{"formula": "YBiV2O8", "sg": "I-4m2, no. 119", "xc": "DFT (r2SCAN)", "D_calc [g/cm3]": 5.29, "energy above the lowest-energy combination of other phases [meV atom⁻¹]": 5, "energy of cohesion [eV atom⁻¹]": 5.91}
{"formula": "DyScGa6", "sg": "Fm-3m, no. 225", "xc": "BEEF-vdW", "D_calc [g/cm3]": 6.90, "DOS(E_F) [per eV per atom]": 0.46}
{"formula": "Ca(OCN)2", "sg": "Fdd2, no. 43", "xc": "DFT (r2SCAN)", "D_calc [g/cm3]": 2.29, "energy of cohesion [eV atom⁻¹]": 5.88}
{"formula": "Th2Rh2In", "sg": "P4/mbm", "xc": "DFT (r2SCAN)", "D_calc [g/cm3]": 11.41, "energy of cohesion [eV atom⁻¹]": 5.96, "DOS(E_F) [per eV per atom]": 0.56}
{"formula": "NaCl-type PaAs", "xc": "DFT (r2SCAN)", "D_calc [g/cm3]": 10.52, "energy above the lowest-energy combination of other phases [meV atom⁻¹]": -170, "energy of cohesion [eV atom⁻¹]": 5.83, "DOS(E_F) [per eV per atom]": 0.82}
{"formula": "Sc2Zr3Pt3", "sg": "Cmcm, no. 63", "xc": "DFT (r2SCAN)", "D_calc [g/cm3]": 9.99, "energy above the lowest-energy combination of other phases [meV atom⁻¹]": 58, "energy of cohesion [eV atom⁻¹]": 6.25, "DOS(E_F) [per eV per atom]": 1.18}
{"formula": "LiIO2Cl2", "sg": "Cmcm, no. 63", "xc": "DFT (r2SCAN)", "D_calc [g/cm3]": 3.51, "energy above the lowest-energy combination of other phases [meV atom⁻¹]": 19, "energy of cohesion [eV atom⁻¹]": 2.69}
{"formula": "HoIrPtSi2", "sg": "P4/nmm, no. 129", "xc": "DFT (r2SCAN)", "D_calc [g/cm3]": 12.16, "energy above the lowest-energy combination of other phases [meV atom⁻¹]": -27, "DOS(E_F) [per eV per atom]": 0.27}
{"formula": "Re3As7", "sg": "Im-3m, no. 229", "xc": "DFT (r2SCAN)", "D_calc [g/cm3]": 10.58, "energy above the lowest-energy combination of other phases [meV atom⁻¹]": 29, "energy of cohesion [eV atom⁻¹]": 4.35, "DOS(E_F) [per eV per atom]": 0.59}
{"formula": "MgNbN2", "sg": "R-3m, no. 166", "xc": "DFT (r2SCAN)", "D_calc [g/cm3]": 5.78, "energy of cohesion [eV atom⁻¹]": 5.65, "DOS(E_F) [per eV per atom]": 0.30}
{"formula": "WReB4", "sg": "P-6m2, no. 187", "xc": "DFT (r2SCAN)", "D_calc [g/cm3]": 12.32, "energy above the lowest-energy combination of other phases [meV atom⁻¹]": 17, "energy of cohesion [eV atom⁻¹]": 7.07, "DOS(E_F) [per eV per atom]": 0.26}
{"formula": "Ba2WO5", "sg": "Pnma, no. 62", "xc": "DFT (r2SCAN)", "D_calc [g/cm3]": 7.28, "energy above the lowest-energy combination of other phases [meV atom⁻¹]": -23, "energy of cohesion [eV atom⁻¹]": 6.23}
{"formula": "Pd5TlAs", "sg": "P4/mmm", "xc": "r2SCAN+rVV10", "D_calc [g/cm3]": 11.83, "energy above the lowest-energy combination of other phases [meV atom⁻¹]": -56, "energy of cohesion [eV atom⁻¹]": 4.34, "DOS(E_F) [per eV per atom]": 0.15}
{"formula": "Ag3SbS4", "sg": "Pmn21, no. 31", "xc": "DFT (r2SCAN)", "D_calc [g/cm3]": 4.92, "energy above the lowest-energy combination of other phases [meV atom⁻¹]": 9, "energy of cohesion [eV atom⁻¹]": 3.05}
{"formula": "K2Cu9S6", "sg": "Pm, no. 6", "xc": "DFT (r2SCAN)", "D_calc [g/cm3]": 4.85, "energy of cohesion [eV atom⁻¹]": 3.65, "DOS(E_F) [per eV per atom]": 0.374}
{"formula": "RhIr6Al", "sg": "Fm-3m, no. 225", "xc": "DFT (r2SCAN)", "D_calc [g/cm3]": 18.96, "energy above the lowest-energy combination of other phases [meV atom⁻¹]": 52, "energy of cohesion [eV atom⁻¹]": 6.71, "DOS(E_F) [per eV per atom]": 0.68}
{"formula": "Y2O2Se", "sg": "P-3m1", "xc": "DFT (r2SCAN)", "D_calc [g/cm3]": 5.54, "energy above the lowest-energy combination of other phases [meV atom⁻¹]": -87, "energy of cohesion [eV atom⁻¹]": 6.71}
{"formula": "Th3Sn2O8", "sg": "I4/mmm, no. 139", "xc": "r2SCAN+rVV10", "D_calc [g/cm3]": 8.73, "energy above the lowest-energy combination of other phases [meV atom⁻¹]": 40, "energy of cohesion [eV atom⁻¹]": 7.10}
{"formula": "Mg2RhAu", "sg": "P4/mmm, no. 123", "xc": "DFT (LDA)", "D_calc [g/cm3]": 9.54, "DOS(E_F) [per eV per atom]": 0.26}
{"formula": "MgInIO6", "sg": "P42nm, no. 102", "xc": "r2SCAN+rVV10", "D_calc [g/cm3]": 5.80, "energy above the lowest-energy combination of other phases [meV atom⁻¹]": -53, "energy of cohesion [eV atom⁻¹]": 4.01}
{"formula": "Al2CCl2", "sg": "R-3m", "xc": "optB86b-vdW", "D_calc [g/cm3]": 2.67, "energy above the lowest-energy combination of other phases [meV atom⁻¹]": 197}
{"formula": "NiCu3As2", "sg": "P4mm, no. 99", "xc": "DFT (r2SCAN)", "D_calc [g/cm3]": 8.22, "energy above the lowest-energy combination of other phases [meV atom⁻¹]": 138, "energy of cohesion [eV atom⁻¹]": 3.68, "DOS(E_F) [per eV per atom]": 0.38}
{"formula": "post-perovskite NaZnF3", "xc": "DFT (r2SCAN)", "D_calc [g/cm3]": 4.28, "energy above the lowest-energy combination of other phases [meV atom⁻¹]": 13, "energy of cohesion [eV atom⁻¹]": 3.79}
{"formula": "PbMgCl6", "sg": "P312, no. 149", "xc": "r2SCAN+rVV10", "D_calc [g/cm3]": 3.51, "energy of cohesion [eV atom⁻¹]": 2.99}
{"formula": "Fe5AlSi4", "sg": "Cmmm, no. 65", "xc": "DFT (r2SCAN)", "D_calc [g/cm3]": 6.73, "energy above the lowest-energy combination of other phases [meV atom⁻¹]": 7, "energy of cohesion [eV atom⁻¹]": 4.85, "DOS(E_F) [per eV per atom]": 0.16}
{"formula": "CaPd2Sb", "sg": "Fm-3m, no. 225", "xc": "DFT (r2SCAN)", "D_calc [g/cm3]": 8.13, "energy of cohesion [eV atom⁻¹]": 3.93, "DOS(E_F) [per eV per atom]": 0.44}
{"formula": "Ca2PN3", "sg": "Cmce", "xc": "DFT (r2SCAN)", "D_calc [g/cm3]": 3.38, "energy above the lowest-energy combination of other phases [meV atom⁻¹]": -228, "energy of cohesion [eV atom⁻¹]": 4.98}
{"formula": "Lu2CI2", "sg": "R-3m, no. 166", "xc": "optB86b-vdW", "D_calc [g/cm3]": 8.14, "energy above the lowest-energy combination of other phases [meV atom⁻¹]": -44}
{"formula": "Sm3Sc3IrPd2", "sg": "P-62m, no. 189", "xc": "DFT (r2SCAN)", "D_calc [g/cm3]": 7.91, "energy above the lowest-energy combination of other phases [meV atom⁻¹]": 38, "DOS(E_F) [per eV per atom]": 1.04}
{"formula": "La3Pt9H", "sg": "R3m, no. 160", "case": "NM calculation", "xc": "DFT (r2SCAN)", "D_calc [g/cm3]": 15.25, "energy of cohesion [eV atom⁻¹]": 5.94, "DOS(E_F) [per eV per atom]": 0.632}
{"formula": "Ra3ZrO5", "sg": "P4/mmm", "xc": "DFT (r2SCAN)", "D_calc [g/cm3]": 8.13, "energy above the lowest-energy combination of other phases [meV atom⁻¹]": 7, "energy of cohesion [eV atom⁻¹]": 5.79}
{"formula": "LaCoGaGe2", "sg": "I4mm, no. 107", "xc": "DFT (r2SCAN)", "D_calc [g/cm3]": 7.40, "energy above the lowest-energy combination of other phases [meV atom⁻¹]": 10, "energy of cohesion [eV atom⁻¹]": 4.42, "DOS(E_F) [per eV per atom]": 0.34}